DFT results

| Compound | System | Theory | Remark | Result |
|---|---|---|---|---|
| reaction of SiF3(Si(SiH3)3) with H2O in water to form SiF3(OH) and SiH(SiH3)3 | in pure water, 1 M undissociated molecules, continuum solvation only | ωB97M-V/SMD//B3LYP-D4 | checked against only a few measurements | free energy of reaction ΔG_r (T = 25 °C) -106.1 kJ mol⁻¹; E_el(products) − E_el(reactants) -83.7 kJ mol⁻¹ |
| reaction between H3PO4 and Ge(OH)3(OSiH3) in aqueous solution giving P(O)(OH)2(OGe(OH)3) and SiH3(OH) | in pure water, 1 M undissociated molecules, continuum solvation only | ωB97M-V/C-PCM//B3LYP-D4 | checked against only a few measurements | free energy of reaction ΔG_r (T = 25 °C) 9.4 kJ mol⁻¹ |